Computed values

Q: What does r2SCAN give for Rb$_2$LiIrBr$_6$ (rubidium lithium iridium bromide) (P-3m1, trigonal) (biaxially strained by +2.4% in the (11-20) plane, cell otherwise fixed) (remark: without LO-TO splitting)?
A: The highest zone-center phonon is 254 cm-1.

Q: What does r2SCAN give for La$_2$NiP$_2$ (lanthanum nickel phosphide) (I4/mmm, tetragonal) (biaxially strained by +3% in the (100) plane, cell otherwise fixed) (remark: without LO-TO splitting)?
A: The highest zone-center phonon is 379 cm-1.

Q: What does PBEsol give for ordered Ga$_{0.5}$Al$_{0.5}$P$_{0.5}$Sb$_{0.5}$ (P3m1, trigonal) (remark: without LO-TO splitting)?
A: The highest zone-center phonon is 379 cm-1.

Q: What does SevenNet-l3i5 (machine-learned potential) give for the Sc-Co-Pt compound Sc$_2$Co$_3$Pt (R-3m, rhombohedral) (remark: without LO-TO splitting)?
A: The highest zone-center phonon is 288 cm-1.

Task: estimate the MACE-MPA-0 (machine-learned potential) result for IrSi$_2$ (iridium silicide) (Pnnm, orthorhombic) (remark: without LO-TO splitting).
Answer: highest zone-center phonon 378 cm-1

Q: What does r²SCAN+D3(BJ) give for Li$_2$SiS$_3$ (Cmc2$_1$, orthorhombic) (at 6 GPa) (remark: without LO-TO splitting)?
A: The highest zone-center phonon is 633 cm-1.

Q: What does r2SCAN give for the Tb-Zn-Sn compound TbZnSn$_2$ (P4/nmm, tetragonal) (remark: without LO-TO splitting)?
A: The highest zone-center phonon is 169 cm-1.

Task: estimate the PBEsol result for infinite-layer NiLaO$_2$ (remark: without LO-TO splitting).
Answer: highest zone-center phonon 548 cm-1